Calculations on an ordered monolayer of the alkene C13H24 (Ge-H* + R-CH=CH2 → Ge-CH2CH2R*, R = undec-10-enyl) on (2×1)-reconstructed Ge(100) surface with each dimer atom capped by a single H (3.13 molecules/nm², 1 per cell) with rev-vdW-DF2 yield a number of gauche dihedrals in the tail chains of 0 per cell, a number of adsorbate–surface bonds averaged over the molecules of 1 per molecule and a C(molecule)–Ge(surface) bond length of 2.00 Å.
Calculations on an ordered monolayer of the sulfonic acid C10H5F17O3S (R-SO3H → RSO3* + H*, R = 1H,1H,2H,2H-perfluorodecyl, H* on a surface anion) on clean rutile SnO2 (110) surface (2.33 molecules/nm², 1 per cell) with rev-vdW-DF2 (remark: sensitive to the slab's thickness) yield a number of gauche dihedrals in the tail chains of 0 per cell, a number of adsorbate–surface bonds averaged over the molecules of 2 per molecule and a mean d(O_mol–Sn_surf) of 2.22 Å.
With rev-vdW-DF2, we obtain for an ordered monolayer of the thiol C8H18S (R-SH → RS* + ½ H2, R = octyl) on bare (0001)-oriented rhenium surface (5.08 molecules/nm², 1 per cell) a number of gauche dihedrals in the tail chains of 0 per cell, a number of adsorbate–surface bonds averaged over the molecules of 3 per molecule and a mean d(S_mol–Re_surf) of 2.60 Å.
Calculations on an ordered monolayer of the carboxylic acid C9H18O2 (R-COOH → RCOO* + ½ H2, R = octyl) on bare Cu(110) (4.46 molecules per nm², 2 per cell) with rev-vdW-DF2 yield a number of gauche dihedrals in the tail chains of 0 per cell, a number of adsorbate–surface bonds averaged over the molecules of 2 per molecule and a mean d(O_mol–Cu_surf) of 1.94 Å.
With rev-vdW-DF2, we obtain for an ordered monolayer of the carboxylic acid C5H10O2 (R-COOH → RCOO* + ½ H2, R = butyl) on bare θ-TaN(0001), ending in Ta (5.38 molecules/nm², 2 per cell) (remark: a carboxylate has bent over, and binds through its carbon too) a number of gauche dihedrals in the tail chains of 0 per cell, a number of adsorbate–surface bonds averaged over the molecules of 3.5 per molecule, a mean d(O_mol–Ta_surf) of 2.03 Å and a mean d(C_mol–Ta_surf) of 2.45 Å.
With rev-vdW-DF2, we obtain for an ordered monolayer of the thiol C12H23F3S (R-SH → RS* + ½ H2, R = 12,12,12-trifluorododecyl) on bare (111)-oriented rhodium surface (3.22 molecules/nm², 1 per cell) a number of gauche dihedrals in the tail chains of 0 per cell, a number of adsorbate–surface bonds averaged over the molecules of 3 per molecule and a mean d(S_mol–Rh_surf) of 2.53 Å.
Calculations on an ordered monolayer of the sulfonic acid C10H5F17O3S (R-SO3H → RSO3* + H*, R = 1H,1H,2H,2H-perfluorodecyl, H* on a surface anion) on bare anatase TiO2(101) (3.45 molecules per nm², 2 per cell) with rev-vdW-DF2 yield a number of gauche dihedrals in the tail chains of 0 per cell, a number of adsorbate–surface bonds averaged over the molecules of 1.5 per molecule and a mean d(O_mol–Ti_surf) of 2.07 Å.
With rev-vdW-DF2, we obtain for an ordered monolayer of the carboxylic acid C11H5F17O2 (R-COOH → RCOO* + ½ H2, R = 1H,1H,2H,2H-perfluorodecyl) on clean (100) facet of ZrN (2.73 molecules/nm², 2 per cell) a number of gauche dihedrals in the tail chains of 1 per cell, a number of adsorbate–surface bonds averaged over the molecules of 2.5 per molecule, a mean d(O_mol–Zr_surf) of 2.24 Å and a F(molecule)–Zr(surface) bond length of 2.64 Å.
Calculations on an ordered monolayer of the phosphonic acid C6H6F9O3P (R-PO(OH)2 → RPO3H* + ½ H2, R = 1H,1H,2H,2H-perfluorohexyl) on bare (111)-oriented silver surface (2.78 molecules/nm², 1 per cell) with rev-vdW-DF2 yield a number of gauche dihedrals in the tail chains of 0 per cell, a number of adsorbate–surface bonds averaged over the molecules of 2 per molecule and a mean d(O_mol–Ag_surf) of 2.29 Å.
With rev-vdW-DF2, we obtain for an ordered monolayer of the thiol C11H25NS (R-SH → RS* + H*, R = 11-aminoundecyl, H* on a surface anion) on clean (10-10) facet of AlN (3.24 molecules/nm², 1 per cell) a number of gauche dihedrals in the tail chains of 0 per cell, a number of adsorbate–surface bonds averaged over the molecules of 2 per molecule and a mean d(S_mol–Al_surf) of 2.49 Å.
Calculations on an ordered monolayer of the phosphonic acid C11H26NO3P (R-PO(OH)2 → RPO3H* + H*, R = 11-aminoundecyl, H* on a surface anion) on bare ZnO(10-10) in the wurtzite structure (2.98 molecules/nm², 1 per cell) with rev-vdW-DF2 yield a number of gauche dihedrals in the tail chains of 0 per cell, a number of adsorbate–surface bonds averaged over the molecules of 2 per molecule and a mean d(O_mol–Zn_surf) of 1.96 Å.
With rev-vdW-DF2, we obtain for an ordered monolayer of the carboxylic acid C19H38O2 (R-COOH → RCOO* + ½ H2, R = octadecyl) on clean (110) facet of NiAl (3.46 molecules/nm², 2 per cell) a number of gauche dihedrals in the tail chains of 0 per cell, a number of adsorbate–surface bonds averaged over the molecules of 2 per molecule and a mean d(O_mol–Al_surf) of 1.90 Å.
With rev-vdW-DF2, we obtain for an ordered monolayer of the carboxylic acid C12H22O2 (R-COOH → RCOO* + ½ H2, R = undec-10-enyl) on bare (0001)-oriented cobalt surface (4.76 molecules/nm², 1 per cell) a number of gauche dihedrals in the tail chains of 0 per cell, a number of adsorbate–surface bonds averaged over the molecules of 2 per molecule and a mean d(O_mol–Co_surf) of 1.98 Å.
Calculations on an ordered monolayer of the amine C18H39N (R-NH2 → RNH2*, R = octadecyl) on bare (111)-oriented aluminum surface (4.15 molecules/nm², 2 per cell) with rev-vdW-DF2 yield a number of gauche dihedrals in the tail chains of 0 per cell, a number of adsorbate–surface bonds averaged over the molecules of 1 per molecule and a mean d(N_mol–Al_surf) of 2.15 Å.
Calculations on an ordered monolayer of the alcohol C8H18O (R-OH → RO* + H*, R = octyl, H* on a surface anion) on bare tetragonal SrTiO3(001), SrO-ended (4.95 molecules per nm², 3 per cell) with rev-vdW-DF2 yield a number of gauche dihedrals in the tail chains of 0 per cell, a number of adsorbate–surface bonds averaged over the molecules of 2 per molecule and a mean d(O_mol–Sr_surf) of 2.56 Å.
Calculations on an ordered monolayer of the amine C8H19N (R-NH2 → RNH2*, R = octyl) on bare (0001)-oriented titanium surface (5.39 molecules/nm², 2 per cell) with rev-vdW-DF2 (remark: r2SCAN+rVV10's magnetism here may be an artefact; without spin, though the layer may be magnetic) yield a number of gauche dihedrals in the tail chains of 0 per cell, a number of adsorbate–surface bonds averaged over the molecules of 1 per molecule and a mean d(N_mol–Ti_surf) of 2.26 Å.
Calculations on an ordered monolayer of the sulfonic acid C10H5F17O3S (R-SO3H → RSO3* + ½ H2, R = 1H,1H,2H,2H-perfluorodecyl) on bare (111)-oriented platinum surface (2.5 molecules/nm², 1 per cell) with rev-vdW-DF2 yield a number of gauche dihedrals in the tail chains of 0 per cell, a number of adsorbate–surface bonds averaged over the molecules of 2 per molecule and a mean d(O_mol–Pt_surf) of 2.19 Å.
With rev-vdW-DF2, we obtain for an ordered monolayer of the phosphonic acid C11H25O4P (R-PO(OH)2 → RPO3H* + H*, R = 11-hydroxyundecyl, H* on a surface anion) on clean (10-10) facet of GaN (4.06 molecules/nm², 2 per cell) (remark: protons moved, so the layer isn't quite the equation's product) a number of gauche dihedrals in the tail chains of 0 per cell, a number of adsorbate–surface bonds averaged over the molecules of 1.5 per molecule and a mean d(O_mol–Ga_surf) of 1.86 Å.
With rev-vdW-DF2, we obtain for an ordered monolayer of the phosphonic acid C18H39O3P (R-PO(OH)2 → RPO3H* + ½ H2, R = octadecyl) on bare Pd(111) (5.09 molecules per nm², 1 per cell) (remark: r2SCAN+rVV10's magnetism here may be an artefact) a number of gauche dihedrals in the tail chains of 0 per cell, a number of adsorbate–surface bonds averaged over the molecules of 2 per molecule and a mean d(O_mol–Pd_surf) of 2.14 Å.
With rev-vdW-DF2, we obtain for an ordered monolayer of the thiol C4H10S (R-SH → RS* + H*, R = butyl, H* on a surface anion) on bare hexagonal La2O3(0001) (4.99 molecules per nm², 2 per cell) (remark: includes a rearrangement of the surface) a number of gauche dihedrals in the tail chains of 0 per cell, a number of adsorbate–surface bonds averaged over the molecules of 3 per molecule and a mean d(S_mol–La_surf) of 3.05 Å.
Calculations on an ordered monolayer of the alcohol C4H10O (R-OH → RO* + ½ H2, R = butyl) on bare (110)-oriented molybdenum surface (4.77 molecules/nm², 1 per cell) with rev-vdW-DF2 yield a number of gauche dihedrals in the tail chains of 0 per cell, a number of adsorbate–surface bonds averaged over the molecules of 3 per molecule and a mean d(O_mol–Mo_surf) of 2.21 Å.
Calculations on an ordered monolayer of the carboxylic acid C19H38O2 (R-COOH → RCOO* + ½ H2, R = octadecyl) on bare TiN(100) (3.74 molecules per nm², 1 per cell) with rev-vdW-DF2 yield a number of gauche dihedrals in the tail chains of 0 per cell, a number of adsorbate–surface bonds averaged over the molecules of 2 per molecule and a mean d(O_mol–Ti_surf) of 2.08 Å.
Calculations on an ordered monolayer of the silanetriol C11H26O3Si (O-H* + R-Si(OH)3 → O-Si(OH)2R* + H2O, R = undecyl) on 4H-SiC(0001), with one OH on each top Si atom (3.49 molecules per nm², 2 per cell) with rev-vdW-DF2 (remark: on the hexagonally stacked one of this polytype's two terraces; the silanes aren't cross-linked) yield a number of gauche dihedrals in the tail chains of 0 per cell, a number of adsorbate–surface bonds averaged over the molecules of 1 per molecule and a mean d(Si_mol–O_surf) of 1.65 Å.
Calculations on an ordered monolayer of the sulfonic acid C4H10O3S (R-SO3H → RSO3* + H*, R = butyl, H* on a surface anion) on bare monoclinic ZrO2(001) (2.48 molecules per nm², 2 per cell) with rev-vdW-DF2 (remark: includes a rearrangement of the surface) yield a number of gauche dihedrals in the tail chains of 0 per cell, a number of adsorbate–surface bonds averaged over the molecules of 2.5 per molecule and a mean d(O_mol–Zr_surf) of 2.37 Å.
Calculations on an ordered monolayer of the thiol C18H38S (R-SH → RS* + ½ H2, R = octadecyl) on bare Ta(110) (4.35 molecules per nm², 1 per cell) with rev-vdW-DF2 yield a number of gauche dihedrals in the tail chains of 0 per cell, a number of adsorbate–surface bonds averaged over the molecules of 4 per molecule and a mean d(S_mol–Ta_surf) of 2.59 Å.
Calculations on an ordered monolayer of the sulfonic acid C8H18O3S (R-SO3H → RSO3* + ½ H2, R = octyl) on clean (110) facet of RuAl (3.19 molecules/nm², 2 per cell) with rev-vdW-DF2 (remark: r2SCAN+rVV10's magnetism here may be an artefact) yield a number of gauche dihedrals in the tail chains of 0 per cell, a number of adsorbate–surface bonds averaged over the molecules of 3 per molecule, a mean d(O_mol–Al_surf) of 1.98 Å and a mean d(O_mol–Ru_surf) of 2.32 Å.